Formula	Symmetry	Case	Theory	Distance between the Al-As neighbours that the load stretches most (at 27.5% tensile strain) [Å]	Distance between the Al-As neighbours that the load stretches most (at 30% tensile strain) [Å]	Distance between the Al-As neighbours that the load stretches most (at 32.5% tensile strain) [Å]	Distance between the Al-As neighbours that the load stretches most (at 35% tensile strain) [Å]	Distance between the Al-As neighbours that the load stretches most (at 37.5% tensile strain) [Å]	Distance between the Al-As neighbours that the load stretches most (at 40% tensile strain) [Å]
aluminum arsenide AlAs	F-43m	relaxed [100] tensile loading at a fixed hydrostatic pressure of −2 GPa, stress and strain measured from equilibrium at that pressure	DFT-r2SCAN	2.669	2.692	2.717	2.736	2.758	2.771